Task: estimate the DFT-r2SCAN result for Ni2PdBe2 (I4/mmm).
Answer: mean atomic volume 10 A^3/atom

Q: What does r2SCAN+rVV10 give for Pd<sub>2</sub>SeS<sub>3</sub> (P1)?
A: The ρ is 5.41 g/cc, the energy above the convex hull of competing phases is 13 meV atom⁻¹ and the crystal binding energy relative to isolated atoms is 3.80 eV atom⁻¹.

Q: What does DFT-PBE give for Sm<sub>2</sub>CdGe<sub>2</sub> (P4/mbm)?
A: The ρ is 7.81 g/cc, the energy above the convex hull of competing phases is -39 meV atom⁻¹ and the density of states at the Fermi energy is 0.36 per eV per atom.

Task: estimate the r2SCAN+rVV10 result for AgInSnSe4 (Imma).
Answer: net magnetic moment μ 0.0 Bohr magnetons per atom

Q: What does r2SCAN+rVV10 give for LiMnVO<sub>4</sub> (Cmcm)?
A: The heat of formation is -2.5 eV atom⁻¹.

Q: What does r2SCAN+rVV10 give for Pb<sub>2</sub>MnNbO<sub>6</sub> (P1)?
A: The largest local moment is 3.19 μ_B, the J<sub>s</sub> is 0.00 T and the E(lowest non-FM order) − E(FM) is -11.6 meV per magnetic atom.

Task: estimate the r2SCAN+rVV10 result for ScCr<sub>2</sub>O<sub>3</sub>Cl<sub>3</sub> (Pmmn) (remark: the magnetic order is undecided).
Answer: net magnetic moment μ 0.7 Bohr magnetons per atom

Q: What does r2SCAN+rVV10 give for As2Te3 (Cm)?
A: The net magnetic moment μ is 0.0 Bohr magnetons per atom.

Q: What does r2SCAN+rVV10 give for Ta5WTe2 (P4mm)?
A: The majority-minus-minority spin polarisation of the current is 0.0 %.

Task: estimate the DFT-r2SCAN result for NaFe2O4 (P-1).
Answer: mean atomic volume 12 A^3/atom

Task: estimate the r2SCAN+U result for Tl<sub>2</sub>VF<sub>5</sub> (P4/mmm).
Answer: heat of formation -2.6 eV atom⁻¹

Q: What does r2SCAN+rVV10 give for Ag<sub>2</sub>CdS<sub>2</sub> (I-42d)?
A: The ρ is 5.42 g/cc, the energy above the convex hull of competing phases is 96 meV atom⁻¹ and the crystal binding energy relative to isolated atoms is 3.05 eV atom⁻¹.